DFT results

According to r²SCAN-D4//ωB97X-D3(BJ), the gas-phase dissociative electron attachment e⁻ + SbCl2I → SbClI⁻ + Cl (remark: not checked against measurements; a ground state's spin is unsure) has a thermodynamic threshold (T = 0 K) of 1.27 eV.